Computed values

formula & space group & system & method & Bader charge of the Se atom (defect charge +6) [e] & Bader charge of the Se atom (defect charge 0) [e] \\
\hline
Aurivillius-phase SrBi$_{2}$Ta$_{2}$O$_{9}$ & #36 & Se substitutional on O, 8b site, CN = 1 (Ta), d$_{avg}$ = 1.89 Å & DFT-r2SCAN & 1.96 & -0.96 \\